Computed values

GeSiCSn [P3m1] / DFT-HSE06 / min. optical phonon freq. at Γ (imag. as negative): 83.54 1/cm
YFrSe2 [R-3m, rhombohedral] / DFT-PBEsol / computed E_gap: 1.65 eV
Sc2AgAsSe2 [I-4m2, tetragonal] / LC-ωPBE / computed E_gap: 6.54 eV
RbCaSbI6 [P312], +1.5% biaxial strain in the (0001) plane / PET-OMAD-S (machine-learned potential) / energy relative to the unstrained structure: 1.397 meV atom⁻¹ / average in-plane stress (σxx + σyy)/2 (tensile > 0): 0.317 GPa
Sc2GaN3 [Immm] / DFT-PBEsol / elastic Debye temperature θD: 740.1 K
Na2Cs2SeIBr [I4mm, tetragonal] / MACE-MPA-0 (machine-learned potential) / volume: 45.6 A^3/atom
Hf2AlC MAX phase [P63/mmc], on the lattice of Hf2GaC / DFT-HSE06 / computed E_gap: 0.00 eV
Zn4CdSe5 [R3m, rhombohedral], -0.75% biaxial strain in the (0001) plane / Stillinger-Weber (force field) / min. optical phonon freq. at Γ (imag. as negative): 40.15 1/cm